Computed values

Crystal & Space group & Case & Theory & Remark & Result \\
\hline
monoclinic AgO$_{4}$TaTl$_{2}$ & Cm & keeping the KTl$_{2}$TaO$_{4}$ lattice & r2SCAN & without LO-TO splitting & highest-frequency Γ mode without LO–TO splitting 814 cm^-1 \\
trigonal N$_{2}$Ta$_{3}$Ti & P3m1 & - & HSE06 & - & computed bandgap 0.00 eV \\